Simulation summary

crystal & symmetry & functional & remark & result \\
\hline
EuCd2As2 & P-3m1 & r²SCAN+rVV10 & - & reflectance (450 nm) 44 %; reflectance (550 nm) 37 %; reflectance (633 nm) 34 %; reflectance (650 nm) 34 % \\
Fe$_{2}$As$_{3}$Se & #6 & HSE06 & - & computed band gap 0.00 eV \\
Mg$_{14}$TiCu & #187 & r2SCAN & - & energy of formation 0.06 eV per atom \\
CaTaIr$_{2}$Al & #119 & r2SCAN & - & resistivity times mean free path along worst axis 16.1 ×10⁻¹⁶ Ω m² \\
Ni$_{5}$Cu$_{2}$Ga & #139 & r2SCAN & - & nearest neighbours (Ni–Ga) 2.47 Å; nearest neighbours (Ni–Ni) 2.47 Å; nearest neighbours (Ni–Cu) 2.48 Å \\
RbKF3 & Imma & r2SCAN & - & net moment 0.20 μB per atom \\
ErCuW$_{2}$O$_{8}$ & #2 & r2SCAN & 4f levels left out & energy above hull 23 meV/atom; density 7.94 g/cm³; formation energy with spin-orbit coupling -2.448 eV/atom \\
TaNbB2 & Amm2 & r2SCAN & - & electrons per atom (filled shells, Ta 5d) 3.9; band centre from the Fermi level (filled shells, Ta 5d) -3.32 eV; electrons per atom (filled shells, Nb 4d) 4.1; band centre from the Fermi level (filled shells, Nb 4d) -3.26 eV; electrons per atom (filled shells, B 2p) 2.5; band centre from the Fermi level (filled shells, B 2p) -4.63 eV \\
KNaLaNbO$_{5}$ & #129 & r2SCAN & - & electrons per atom (filled shells, Nb 4d) 2.6; band centre from the valence band top (filled shells, Nb 4d) -3.07 eV; electrons per atom (filled shells, O 2p) 4.9; band centre from the valence band top (filled shells, O 2p) -1.68 eV \\
Ba$_{2}$Sr$_{2}$Pt$_{3}$ & #12 & r2SCAN & - & wavelength (dip in reflectance) 610 nm; reflectance (dip in reflectance) 32 % \\
Ag$_{5}$GaSn & #15 & r2SCAN & - & electrons per atom (filled shells, Ag 4d) 9.8; band centre from the Fermi level (filled shells, Ag 4d) -5.20 eV; electrons per atom (filled shells, Ga 4s) 1.5; band centre from the Fermi level (filled shells, Ga 4s) -6.44 eV; electrons per atom (filled shells, Ga 4p) 2.5; band centre from the Fermi level (filled shells, Ga 4p) -3.39 eV \\
CdSn$_{2}$O$_{2}$IBr & #8 & r²SCAN+rVV10 & - & volume 23.7 Å³ per atom \\
CaCoSn$_{3}$ & #107 & r2SCAN & - & permittivity at 633 nm (ε1) -5.4; permittivity at 633 nm (ε2) 22 \\
Sc4CoNi2Zn & R-3m & r2SCAN & - & nearest neighbours (Sc–Co) 2.69 Å; nearest neighbours (Sc–Ni) 2.70 Å; nearest neighbours (Sc–Zn) 2.80 Å \\
YTi3Bi4 & Fmmm & r2SCAN & - & plasma frequency 2.41 eV; rms Fermi velocity 3.76 ×10⁵ m/s; resistivity times mean free path 33.5 ×10⁻¹⁶ Ω m²; lowest plasma frequency 1.26 eV; highest plasma frequency 3.10 eV; resistivity times mean free path along best axis 20.0 ×10⁻¹⁶ Ω m² \\
Sr$_{3}$MgMn$_{2}$O$_{7}$ & #25 & HSE06 & - & sizes of the largest moments within atomic spheres (Mn) 3.79 μB \\
NaUI$_{6}$ & #5 & r²SCAN+U & - & elastic constant (C11) 8.6 GPa; elastic constant (C12) 4.3 GPa; elastic constant (C13) 4.0 GPa; elastic constant (C22) 13.1 GPa; elastic constant (C23) 5.9 GPa; elastic constant (C33) 14.7 GPa \\
PbTcO4Cl & C2/m & HSE06 & - & computed least direct gap 3.22 eV; computed band gap with spin-orbit coupling 3.05 eV; computed least direct gap with spin-orbit coupling 3.19 eV \\
AgBr$_{2}$ & #12 & r²SCAN+rVV10 & - & permittivity at 633 nm (ε1) -2.4; permittivity at 633 nm (ε2) 4.3 \\
La$_{4}$MgNi & #216 & r2SCAN & - & colour CIELAB (L*) 85; colour CIELAB (a*) 0.00; colour CIELAB (b*) 7; colour CIELAB (C*) 7 \\
AlSiO$_{3}$ & #162 & r2SCAN & - & mean Bader charge (Al) 2.60 e; mean Bader charge (Si) 2.50 e; mean Bader charge (O) -1.70 e \\
K$_{3}$Y$_{2}$CrSe$_{6}$ & #12 & r²SCAN+rVV10 & - & mean spins with what they induce (Cr) 3 μB \\
AgSnGeO$_{5}$ & #15 & r2SCAN & - & hole mass (at 7° from the normal to the bc plane) 3.0 m_e; hole mass (along b) 7.0 m_e; hole mass (at 7° from c) 22 m_e \\
Cr$_{2}$O$_{2}$ClF & #25 & r²SCAN+U+rVV10 & - & nearest neighbours (Cr–F) 1.96 Å; nearest neighbours (Cr–O) 1.98 Å; nearest neighbours (Cr–Cl) 2.31 Å \\
Sr$_{3}$AgSbO$_{6}$ & #167 & r2SCAN & - & mean Bader basin volume (Ag) 19.7 Å³; mean Bader basin volume (Sr) 16.6 Å³; mean Bader basin volume (Sb) 8.8 Å³; mean Bader basin volume (O) 14.2 Å³ \\
NaBeInCl₄ & P2₁/m & r²SCAN+rVV10 & - & energy of formation -1.64 eV per atom \\
VSb$_{2}$ & #70 & r2SCAN & - & states at the Fermi level 0.36 per eV per atom \\
Ni₂FeSnO₆ & R3 & r²SCAN+U & - & bulk modulus 195 GPa \\
BaTiSe$_{2}$S & #123 & r²SCAN+rVV10 & - & interband ε2 (3 eV) 4.1; interband ε2 (5 eV) 8.2 \\
ZrMo & #129 & r2SCAN & - & reflectance (450 nm) 56 %; reflectance (550 nm) 60 %; reflectance (633 nm) 60 %; reflectance (650 nm) 59 % \\
ScAlGe$_{2}$ & #139 & r2SCAN & - & energy of formation -0.38 eV per atom \\
YCm$_{5}$N$_{6}$ & #12 & r2SCAN & - & nearest neighbours (Y–N) 2.48 Å; nearest neighbours (Cm–N) 2.50 Å \\